Simulation summary

Mg5ZnO6 (magnesium zinc oxide) (space group P4/mmm, #123), neutral Zn-on-Mg antisite (site 1 of 3), 48-atom cell, chemical potentials of the pure elements
functional: HSE06 hybrid DFT
defect formation enthalpy ΔHf: 2.75 eV

La4Sc (space group I4/mmm)
functional: GGA-PBEsol
lowest q = 0 optical phonon frequency ν_opt (minus sign if imaginary): 47.78 1/cm

Y6Ge2SbSe3 (space group P-1, #2), S-on-Se substitution (site 2 of 2), site fraction 1/12
functional: HSE12s
near-Fermi-level density of states (DOS, window half-width ≈ 0.4 eV): 0.191 states/eV per atom

cubic InN, Se-on-N substitution, site fraction 1/16
functional: DFT-LDA
remark: doubtful: it includes the strain energy of another functional's geometry
substitutional energy: 0.43 eV

YAgSe2 (yttrium silver selenide) (space group P212121, #19)
functional: vdW-DF-cx
computed widest DOS gap near the Fermi level EF: 1.247 eV
computed HOMO-LUMO gap: 1.247 eV

Hf3Sn2Se5Te5 (space group P1), neutral Se interstitial, 30-atom cell, from the pure elements
functional: rev-vdW-DF2
remark: doubtful: it includes the strain energy of another functional's geometry
defect formation enthalpy ΔHf: 0.16 eV

Sc6GaN7 (scandium gallium nitride) (space group I4/mmm, #139), P-on-N substitution (site 3 of 4), 7.14% P-doped
functional: r2SCAN meta-GGA
lattice parameter a: 3.248 Å
c lattice constant: 31.28 Å
mean distance between the dopant and its 6 nearest neighbours: 2.362 Å
per-atom volume change ΔV/V0: 5.760 %

BaAg2SiSe2Te2 (space group Fmm2), (110) surface, 3.6 Å film
functional: GGA-PBEsol
E_surf: 0.25 J/m2

ZrPtSi (space group P-62m), (10-10) surface, 9.5 Å film
functional: N12
computed energy gap: 0.00 eV

LaZrTe3 (space group C2/m)
functional: r2SCAN meta-GGA
near-Fermi-level density of states (DOS, window half-width ≈ 0.4 eV): 0.524 states/eV per atom

Pd4Cu5 (space group Immm)
functional: DFT-LDA
near-Fermi-level density of states (DOS, window half-width ≈ 0.4 eV): 0.625 states/eV per atom

Sr3Pt7Au2 intermetallic (space group C2/m, #12), In-on-Au substitution, site fraction 1/6
functional: GGA-PBEsol
substitutional energy: -0.35 eV

L12 PdCu3, Ta-on-Pd substitution, site fraction 1/8
functional: AM05
near-Fermi-level density of states (DOS, window half-width ≈ 0.4 eV): 0.427 states/eV per atom

SiSe (space group Cmc21, #36), sheet, 3-layer-thick film
functional: r2SCAN+D3(BJ)
E_vac − E_CBM: 4.16 eV

In2Al5P3Sb4 (space group R3m, #160)
functional: GGA-PBEsol
compression modulus: 59 GPa

La2Zn6SiGe (space group Amm2, #38)
functional: HSE06 hybrid DFT
isotropic aggregate VS: 3.018 km s⁻¹
Debye temperature ΘD from the average sound velocity: 368.9 K